Calculated properties

| formula | case | functional | remark | result |
|---|---|---|---|---|
| Si(111)/PdSi(001) heterointerface with As atoms occupying Si sites | at a coverage of 1.3 × 10¹⁴ atoms cm⁻² | r2SCAN meta-GGA | an idealized interface; this method failed its lab check | electron barrier 0.57 eV; hole barrier 0.21 eV |
| Os(0001) in contact with B-type pentoxide-structured Ta2O5(100) | - | r2SCAN+rVV10 | - | spacing 2.05 Å |
| Hg0.25Mg0.75S0.6875Te0.3125/InAs0.375P0.375Sb0.25 grown on InAs(110) | - | HSE06 + SOC | - | hole barrier from the first layer into the second -0.757 eV; theoretical first layer's gap 1.661 eV; theoretical second layer's gap 0.369 eV |
| NbPt2 on O-terminated diamond(001) | - | r2SCAN with HSE06 band edges | this method failed its lab check | electron barrier 3.77 eV; hole barrier 1.53 eV |
| boron impurity replacing silicon at the interface between type-B NiSi2(111) and Si(111) | at a coverage of 1.95 × 10¹⁴ atoms cm⁻² | HSE06 hybrid DFT | the Fermi level reaches a band edge; a lone dopant may differ; an idealized interface; the same calculation in r2SCAN failed its lab check | shift of the electron barrier (doped less clean) 0.27 eV |
| Fm-3m Pd(111) on P-3m1 HfS2(0001) | - | r2SCAN+rVV10 with HSE06 band edges | this method failed a lab check: a barrier's change between two metals on one substrate | electron barrier 0.42 eV; hole barrier 1.42 eV |
| cubic CdTe(110) on orthorhombic BaTiO3(010) | - | r2SCAN+rVV10 with HSE06 band edges | - | valence offset (film less substrate) 2.03 eV; conduction offset (film less substrate) -0.19 eV |
| rhombohedral BaSnF6(01-12)/cubic TiCoSb(110) | - | r2SCAN+rVV10 | - | work of separation 1.56 J/m²; shortest distance across 1.92 Å; interface dipole 0.25 eV |